Calculated properties

We ran PET-MAD-S 1.6 (machine-learned potential) on rocksalt lutetium nitride and found that its formation energy from the elements is -2.14 eV per atom. As measured, it has a formation enthalpy of -72.2 kcal/mol, or -1.57 eV/atom (NaCl type).